DFT results

According to AM05, Ti substituting for Cd in hexagonal CdSe (Ti doping level: 12.5%) has a net magnetic moment of the simulation cell (spin only) of 1.903 μ_B and a maximum local spin moment of 1.427 μ_B.
According to DFT (r2SCAN), Ga substituting for Ge in AgCuHgGeTe4 (space group I-4) (1-in-4 replacement) has a cell length a of 6.289 Å, a unit cell dimension c of 12.26 Å, an average distance from the impurity site to the 4 nearest atoms of 2.636 Å and a per-atom volume change ΔV/V0 of -0.334 %.
According to HISS, BaPtTeO6 (11-20) (space group P312) (film 5.3 angstroms in thickness) (remark: doubtful: the cells may differ in a second way, such as a distortion that only some of them made, so their differences needn't come from the stated change) has a CBM depth below vacuum of 5.3 eV.
At the PET-OMat-S (machine-learned potential) level, ordered MgTe0.25Se0.25S2.5 (space group P-1) shows a B0 of 38 GPa.
At the optB88-vdW level, Zr substituting for Nb (site 1 of 2) in Nb3S4 (space group P-3m1) (1-in-12 replacement) shows a D(E) averaged from about 0.4 eV below to about 0.4 eV above EF of 0.307 states/eV per atom.
At the TASK level, Mo substituting for In in InSiTe3 (space group P-31m) (1-in-6 replacement) shows a net magnetic moment of the simulation cell (spin only) of 3.009 μ_B and a maximum local spin moment of 2.684 μ_B.
At the DFT (r2SCAN) level, a (100) film of Y4ScSb5 (~14 Å thick ({310} of the parent cubic lattice), outermost Y replaced by Lu) shows a D(E) averaged from about 0.2 eV below to about 0.2 eV above EF of 0.118 states/eV per atom.
According to DFT (PBEsol), ordered CsNa0.5Li0.5Te0.25Se0.75 (space group Fmm2) has a density of 4.109 g/cm3, an average nearest-neighbor distance ⟨dNN⟩ of 3.109 Å, a cell length a of 9.774 Å, a b-axis lattice constant of 9.845 Å, a unit cell dimension c of 16.06 Å and a mean Te–neighbor distance (4 nearest neighbors) of 2.975 Å.
At the hybrid DFT (HSE06) level, Mn substituting for Co in La5Co2Sn (space group Fmmm) (1 in 8) shows a D(E) averaged from about 0.4 eV below to about 0.4 eV above EF of 0.744 states/eV per atom, a near-EF spin polarization of -8.23 %, a net magnetic moment of the simulation cell (spin only) of 6.288 μ_B and a maximum local spin moment of 3.768 μ_B.
At the hybrid DFT (HSE06) level, ordered Zn0.5Cd2.5BPO7 (space group P1) (remark: doubtful: it includes the strain energy of another functional's geometry) shows a Zn3BPO7–Cd3BPO7 mixing energy (Cm endmembers as reference) of 9.588 meV/atom.
According to DFT (r2SCAN), In substituting for Sn (site 2 of 2) in CuGaSn2O6 (space group R3) (1-in-8 replacement) has a D(E) averaged from about 0.4 eV below to about 0.4 eV above EF of 0.564 states/eV per atom.
At the DFT (r2SCAN) level, Zn substituting for In (next to 2 S and 2 Se) in AgIn5S4Se4 (space group P-42m) (1-in-10 replacement) shows a cell length a of 5.653 Å, a unit cell dimension c of 11.82 Å, an average distance from the impurity site to the 4 nearest atoms of 2.416 Å and a per-atom volume change ΔV/V0 of -2.195 %.
At the DFT (PBEsol) level, ScMoO2 (11-20) (space group R-3m) (film 10.6 angstroms in thickness) (remark: doubtful: the cells may differ in a second way, such as a distortion that only some of them made, so their differences needn't come from the stated change) shows a surface energy σ of 0.4 J/m².
According to DFT (PBEsol), AgH3NBr (space group P2_1/m) has a calculated widest band gap in the vicinity of the Fermi level of 2.413 eV and a calculated energy gap between occupied and unoccupied states of 2.413 eV.
According to DFT (r2SCAN), Ti2As (space group P31m) has a D(E) averaged from about 0.4 eV below to about 0.4 eV above EF of 0.941 states/eV per atom.
At the r2SCAN-L level, CoPt2Ni (space group R-3m) shows a magnetization M of 0.8 μ_B/atom.